4H-SiC, Mg–S defect pair (Mg(Si)–S(C)), 4H polytype, charge 0, C3v symmetry by r2SCAN -> mean distance from Mg to 3 C neighbours (for the defect's Mg) 2.024 Å, net spin moment 0 μB